Calculated properties

Task: estimate the harmonic transition-state theory on rev-vdW-DF2 result for *CH2CH → *C2H2 + *H on t-WSi2(112) (tetragonal phase, Si-terminated) (remark: this method missed its lab check on barriers).
Answer: log10 k_fwd (s⁻¹) at 200 °C -1.2, log10 k_fwd (s⁻¹) at 300 °C 1.3, log10 k_fwd (s⁻¹) at 400 °C 3.0 and 300 °C reverse rate constant per site at unit coverages, log10(k/s⁻¹) 0.5

Q: What does harmonic transition-state theory on RPBE//rev-vdW-DF2 give for the reaction Mo(CH3C(CH2)(CH3)N)((CH3)3CN)Cl2* → Mo((CH3)3CN)Cl2* + CH3C(CH2)(CH3)N* on Mo(110) (remark: the barrier may be far too high, as the path may not begin at the reactant's lowest pose; further bonds break past the saddle)?
A: The log10 k_fwd (s⁻¹) at 200 °C is 8.2, the log10 k_fwd (s⁻¹) at 300 °C is 9.0 and the log10 k_fwd (s⁻¹) at 400 °C is 9.6.

Q: What does harmonic transition-state theory on RPBE//rev-vdW-DF2 give for the decomposition of surface-bound Ir(CH2CHCH2)2 to surface-bound Ir(CH2CHCH2)(CH2CHCH) and hydrogen adatom on Ir(111) (remark: the barrier may be far too high, as the path may not begin at the reactant's lowest pose)?
A: The log10 k_fwd (s⁻¹) at 200 °C is 7.1, the log10 k_fwd (s⁻¹) at 300 °C is 8.1, the log10 k_fwd (s⁻¹) at 400 °C is 8.9 and the 300 °C reverse rate constant per site at unit coverages, log10(k/s⁻¹) is 5.0.

Q: What does harmonic transition-state theory on optB88-vdW//rev-vdW-DF2 give for loss of one H atom from adsorbed CHCHCHC to the surface, forming CCHCHC* and H*, on Si-terminated TiSi2 (C54) (111) (remark: the same calculation in rev-vdW-DF2 missed its lab check on barriers; the surface itself rearranges)?
A: The log10 k_fwd (s⁻¹) at 200 °C is 2.5, the log10 k_fwd (s⁻¹) at 300 °C is 4.5, the log10 k_fwd (s⁻¹) at 400 °C is 5.9 and the 300 °C reverse rate constant per site at unit coverages, log10(k/s⁻¹) is 6.5.

Task: estimate the harmonic transition-state theory on RPBE//rev-vdW-DF2 result for the decomposition of surface-bound CH3N(C)CH2C to surface-bound CH3N(C)CHC and hydrogen adatom on Ni(111).
Answer: log10 k_fwd (s⁻¹) at 200 °C 2.0, log10 k_fwd (s⁻¹) at 300 °C 3.9, log10 k_fwd (s⁻¹) at 400 °C 5.2 and 300 °C reverse rate constant per site at unit coverages, log10(k/s⁻¹) 3.3

Task: estimate the harmonic transition-state theory on RPBE//rev-vdW-DF2 result for *SiF3 → *SiF2 + *F on t-MoSi2(112) (tetragonal phase, Si-terminated).
Answer: log10 k_fwd (s⁻¹) at 200 °C 5.5, log10 k_fwd (s⁻¹) at 300 °C 6.7, log10 k_fwd (s⁻¹) at 400 °C 7.5 and 300 °C reverse rate constant per site at unit coverages, log10(k/s⁻¹) 8.6

Task: estimate the harmonic transition-state theory on rev-vdW-DF2 result for decomposition of adsorbed CH3C(C)NCCHN to adsorbed CH3C(C)NC and adsorbed HCN on Al/Co-terminated CoAl(110) (remark: this method missed its lab check on barriers).
Answer: log10 k_fwd (s⁻¹) at 200 °C 0.8, log10 k_fwd (s⁻¹) at 300 °C 3.0 and log10 k_fwd (s⁻¹) at 400 °C 4.6

Task: estimate the harmonic transition-state theory on r²SCAN+rVV10//rev-vdW-DF2 result for the surface reaction Ru(hfac)(CO)2(ads) → Ru(CO)2(ads) + hfac(ads) on Ru(0001) (hfac: hexafluoroacetylacetonate) (remark: the same calculation in rev-vdW-DF2 missed its lab check on barriers; the saddle has no imaginary mode on a rigid slab; the barrier may be too low, as DFT didn't follow the whole path).
Answer: log10 k_fwd (s⁻¹) at 200 °C 6.1, log10 k_fwd (s⁻¹) at 300 °C 7.4, log10 k_fwd (s⁻¹) at 400 °C 8.2 and 300 °C reverse rate constant per site at unit coverages, log10(k/s⁻¹) 7.1

Task: estimate the harmonic transition-state theory on r²SCAN+rVV10//rev-vdW-DF2 result for the reaction HI* + O* → OH* + I* on Al-terminated γ-TiAl(110) (remark: the same calculation in rev-vdW-DF2 missed its lab check on barriers; the slab's lower magnetic state isn't used).
Answer: log10 of the site-normalized forward rate constant in s⁻¹ at unit coverages, 200 °C 11.2, log10 of the site-normalized forward rate constant in s⁻¹ at unit coverages, 300 °C 11.4 and log10 of the site-normalized forward rate constant in s⁻¹ at unit coverages, 400 °C 11.4

Task: estimate the harmonic transition-state theory on rev-vdW-DF2 result for the elementary step SiClI2* → SiI2* + Cl* on the Si-terminated (210) surface of TiSi (cell with b < c < a) (remark: this method missed its lab check on barriers; only an estimate, as no saddle converged).
Answer: log10 k_fwd (s⁻¹) at 200 °C 12.9, log10 k_fwd (s⁻¹) at 300 °C 13.0 and log10 k_fwd (s⁻¹) at 400 °C 13.0

Q: What does harmonic transition-state theory on rev-vdW-DF2 give for the surface reaction AlH(CH3)2F(ads) + TiF3(ads) → Ti(CH3)F3(ads) + AlH(CH3)F(ads) on Al-terminated Al3Ti(110) (remark: this method missed its lab check on barriers)?
A: The log10 of the site-normalized forward rate constant in s⁻¹ at unit coverages, 200 °C is 8.4, the log10 of the site-normalized forward rate constant in s⁻¹ at unit coverages, 300 °C is 8.9, the log10 of the site-normalized forward rate constant in s⁻¹ at unit coverages, 400 °C is 9.2 and the 300 °C reverse rate constant per site at unit coverages, log10(k/s⁻¹) is 4.5.

Task: estimate the harmonic transition-state theory on RPBE//rev-vdW-DF2 result for C2H4_ads → CH2CH_ads + H_ads on silicon-terminated NiSi2(111).
Answer: log10 k_fwd (s⁻¹) at 200 °C -1.9, log10 k_fwd (s⁻¹) at 300 °C 0.7, log10 k_fwd (s⁻¹) at 400 °C 2.5, 300 °C reverse rate constant per site at unit coverages, log10(k/s⁻¹) 1.9 and log10 of the reactive sticking coefficient at 300 °C -11.7

Q: What does harmonic transition-state theory on optB88-vdW//rev-vdW-DF2 give for the reaction Al(acac)(CH3)* → Al(CH3)* + acac* on Cu(111) (acac: acetylacetonate) (remark: the same calculation in rev-vdW-DF2 missed its lab check on barriers)?
A: The log10 k_fwd (s⁻¹) at 200 °C is -8.1, the log10 k_fwd (s⁻¹) at 300 °C is -4.3, the log10 k_fwd (s⁻¹) at 400 °C is -1.6 and the 300 °C reverse rate constant per site at unit coverages, log10(k/s⁻¹) is 12.3.

Q: What does harmonic transition-state theory on RPBE//rev-vdW-DF2 give for Ta(NH3)Br_ads → Ta(HBr)(NH2)_ads on TaN(10-11) (ε phase, N surface termination)?
A: The log10 k_fwd (s⁻¹) at 200 °C is -6.1, the log10 k_fwd (s⁻¹) at 300 °C is -2.7, the log10 k_fwd (s⁻¹) at 400 °C is -0.2 and the 300 °C reverse rate constant, log10(k/s⁻¹) is 10.6.

Q: What does harmonic transition-state theory on RPBE//rev-vdW-DF2 give for the reaction CH3F* → CH3* + F* on Rh(211)?
A: The log10 k_fwd (s⁻¹) at 200 °C is 0.0, the log10 k_fwd (s⁻¹) at 300 °C is 2.0, the log10 k_fwd (s⁻¹) at 400 °C is 3.4, the 300 °C reverse rate constant per site at unit coverages, log10(k/s⁻¹) is -5.9 and the log10 of the reactive sticking coefficient at 300 °C is -13.2.

Q: What does harmonic transition-state theory on r²SCAN+rVV10//rev-vdW-DF2 give for decomposition of adsorbed Ti(HBr)(NH2)Br3 to adsorbed Ti(NH2)Br3 and adsorbed HBr on N/Ti-terminated TiN(100) (remark: the same calculation in rev-vdW-DF2 missed its lab check on barriers; a bond is so stretched that an adsorbate may be little more than its pieces; freeing the products takes more than this barrier; only an estimate, as no saddle converged; a reactant or product has no intact minimum)?
A: The log10 k_fwd (s⁻¹) at 200 °C is 11.2, the log10 k_fwd (s⁻¹) at 300 °C is 11.3 and the log10 k_fwd (s⁻¹) at 400 °C is 11.4.

Q: What does harmonic transition-state theory on RPBE//rev-vdW-DF2 give for the reaction SiHF* → SiH* + F* on W(110)?
A: The log10 k_fwd (s⁻¹) at 200 °C is 2.7, the log10 k_fwd (s⁻¹) at 300 °C is 4.4, the log10 k_fwd (s⁻¹) at 400 °C is 5.6 and the 300 °C reverse rate constant per site at unit coverages, log10(k/s⁻¹) is 7.5.

Q: What does harmonic transition-state theory on r²SCAN+rVV10//rev-vdW-DF2 give for the loss of one F atom from adsorbed Al(CH3)ClF to the Al/Rh-terminated RhAl(110) surface, leaving Al(CH3)Cl* and F* (remark: the same calculation in rev-vdW-DF2 missed its lab check on barriers)?
A: The log10 k_fwd (s⁻¹) at 200 °C is 4.2, the log10 k_fwd (s⁻¹) at 300 °C is 5.8, the log10 k_fwd (s⁻¹) at 400 °C is 7.0, the 300 °C reverse rate constant per site at unit coverages, log10(k/s⁻¹) is 11.5 and the log10 of the reactive sticking coefficient at 300 °C is 0.0.

Q: What does harmonic transition-state theory on RPBE//rev-vdW-DF2 give for CNH2_ad → CNH_ad + H_ad on PtSi (011) (Si-terminated, axes b < a < c) (remark: the surface itself rearranges)?
A: The log10 k_fwd (s⁻¹) at 200 °C is 5.8, the log10 k_fwd (s⁻¹) at 300 °C is 7.1 and the log10 k_fwd (s⁻¹) at 400 °C is 8.1.

Task: estimate the harmonic transition-state theory on RPBE//rev-vdW-DF2 result for the reaction Al(C2H5)3* → Al(C2H5)2* + C2H5* on Al/Ni-terminated NiAl(110) precovered with 2.1 CH2CHCH2 per nm² (surface cell area 0.94 nm²) (remark: only an estimate, as no saddle converged; may be too fast, as any rise to the separated fragments isn't counted; the reactant is unbound in this method, so this means little).
Answer: log10 k_fwd (s⁻¹) at 200 °C 7.1, log10 k_fwd (s⁻¹) at 300 °C 7.9 and log10 k_fwd (s⁻¹) at 400 °C 8.4

Q: What does harmonic transition-state theory on optB88-vdW//rev-vdW-DF2 give for the loss of one H atom from adsorbed HCN to the Hf/N-terminated HfN(100) surface, leaving CN* and H* (remark: the same calculation in rev-vdW-DF2 missed its lab check on barriers; the program warned about an electronic state)?
A: The log10 k_fwd (s⁻¹) at 200 °C is 5.4, the log10 k_fwd (s⁻¹) at 300 °C is 6.8, the log10 k_fwd (s⁻¹) at 400 °C is 7.8 and the 300 °C reverse rate constant per site at unit coverages, log10(k/s⁻¹) is 0.8.

Task: estimate the harmonic transition-state theory on optB88-vdW//rev-vdW-DF2 result for the surface reaction Al(N(CH3)2)2Br(ads) → Al(N(CH3)2)2(ads) + Br(ads) on Al3Ta(110) with Al termination (remark: the same calculation in rev-vdW-DF2 missed its lab check on barriers).
Answer: log10 k_fwd (s⁻¹) at 200 °C 7.5, log10 k_fwd (s⁻¹) at 300 °C 8.5, log10 k_fwd (s⁻¹) at 400 °C 9.1, 300 °C reverse rate constant per site at unit coverages, log10(k/s⁻¹) 12.4 and log10 of the reactive sticking coefficient at 300 °C 0.0

Task: estimate the harmonic transition-state theory on r²SCAN+rVV10//rev-vdW-DF2 result for the reaction SiClCH3* → CH3* + SiCl* on Co/Si-terminated CoSi(100) (remark: the same calculation in rev-vdW-DF2 missed its lab check on barriers; the slab's lower magnetic state isn't used).
Answer: log10 k_fwd (s⁻¹) at 200 °C 1.9, log10 k_fwd (s⁻¹) at 300 °C 3.8, log10 k_fwd (s⁻¹) at 400 °C 5.2 and 300 °C reverse rate constant per site at unit coverages, log10(k/s⁻¹) 6.9

Q: What does harmonic transition-state theory on optB88-vdW//rev-vdW-DF2 give for CH2NH2_ads → CH2NH_ads + H_ads on aluminum-terminated RuAl(100) (remark: the same calculation in rev-vdW-DF2 missed its lab check on barriers)?
A: The log10 k_fwd (s⁻¹) at 200 °C is 3.5, the log10 k_fwd (s⁻¹) at 300 °C is 5.1, the log10 k_fwd (s⁻¹) at 400 °C is 6.3 and the 300 °C reverse rate constant per site at unit coverages, log10(k/s⁻¹) is 5.6.